First-principles data

Calculations on BaSrGdNbO6 in P-1 with r2SCAN yield a Ba 5p electron count per atom (filled states) of 5.9, a VBM-referenced center of mass of the occupied Ba 5p partial DOS of -10.47 eV, a Gd 5d electron count per atom (filled states) of 1.3, a VBM-referenced center of mass of the occupied Gd 5d partial DOS of -2.35 eV, a Gd 4f electron count per atom (filled states) of 7.1 and a VBM-referenced center of mass of the occupied Gd 4f partial DOS of -1.79 eV.
Calculations on C7H8N2O8 in No. 2 with r²SCAN+rVV10 yield a N 2p electron count per atom (filled states) of 3.4 and a VBM-referenced center of mass of the occupied N 2p partial DOS of -3.68 eV.
With r2SCAN, we obtain for Nb5 Sn3 Zn1 in No. 193 a Nb 4d electron count per atom (filled states) of 4.5, an occupied Nb 4d band centre relative to EF of -2.30 eV, a Zn 3d electron count per atom (filled states) of 9.9, an occupied Zn 3d band centre relative to EF of -7.58 eV, a Sn 5s electron count per atom (filled states) of 1.2 and an occupied Sn 5s band centre relative to EF of -8.45 eV.
With r2SCAN, we obtain for La2Pt3AuGa4 in P-4m2 an Au 5d electron count per atom (filled states) of 9.5, an occupied Au 5d band centre relative to EF of -5.15 eV, a Ga 4s electron count per atom (filled states) of 1.2, an occupied Ga 4s band centre relative to EF of -6.70 eV, a Ga 4p electron count per atom (filled states) of 2.1 and an occupied Ga 4p band centre relative to EF of -3.15 eV.
Calculations on As1 Hf1 Te1 in No. 71 with r2SCAN yield a Hf 5d electron count per atom (filled states) of 3.1, an occupied Hf 5d band centre relative to EF of -2.81 eV, an As 4s electron count per atom (filled states) of 1.6, an occupied As 4s band centre relative to EF of -10.94 eV, an As 4p electron count per atom (filled states) of 3.6 and an occupied As 4p band centre relative to EF of -3.09 eV.
With r²SCAN+rVV10, we obtain for Bi3 Sb3 Y8 in No. 5 an Y 4d electron count per atom (filled states) of 2.1, an occupied Y 4d band centre relative to EF of -2.39 eV, a Bi 6s electron count per atom (filled states) of 1.6, an occupied Bi 6s band centre relative to EF of -11.54 eV, a Bi 6p electron count per atom (filled states) of 3.8 and an occupied Bi 6p band centre relative to EF of -3.05 eV.
With r²SCAN+U, we obtain for Ca1 Ni2 O18 P4 V2 in No. 26 an O 2p electron count per atom (filled states) of 5.0 and a VBM-referenced center of mass of the occupied O 2p partial DOS of -3.55 eV.
With r2SCAN, we obtain for Ga1 Mg2 Sr8 in No. 12 a Ga 4s electron count per atom (filled states) of 1.8, an occupied Ga 4s band centre relative to EF of -5.58 eV, a Ga 4p electron count per atom (filled states) of 3.6 and an occupied Ga 4p band centre relative to EF of -0.96 eV.
Calculations on Co1 Ru1 Sn1 Zr1 in No. 216 with r2SCAN yield a Sn 5s electron count per atom (filled states) of 1.3, an occupied Sn 5s band centre relative to EF of -8.72 eV, a Sn 5p electron count per atom (filled states) of 2.9 and an occupied Sn 5p band centre relative to EF of -3.89 eV.
With r2SCAN, we obtain for Cr1 P1 Zr1 in No. 139 a Zr 4d electron count per atom (filled states) of 3.3, an occupied Zr 4d band centre relative to EF of -2.70 eV, a Cr 3d electron count per atom (filled states) of 5.1, an occupied Cr 3d band centre relative to EF of -2.47 eV, a P 3p electron count per atom (filled states) of 3.7 and an occupied P 3p band centre relative to EF of -4.78 eV.
With r2SCAN, we obtain for Cu4 Ni4 Pd1 in No. 139 a Ni 3d electron count per atom (filled states) of 8.9, an occupied Ni 3d band centre relative to EF of -1.78 eV, a Pd 4d electron count per atom (filled states) of 9.5, an occupied Pd 4d band centre relative to EF of -3.17 eV, a Cu 3d electron count per atom (filled states) of 9.8 and an occupied Cu 3d band centre relative to EF of -2.79 eV.
Calculations on Cu4 Sn4 Zr3 in No. 121 with r2SCAN yield a Sn 5p electron count per atom (filled states) of 3.1 and an occupied Sn 5p band centre relative to EF of -2.52 eV.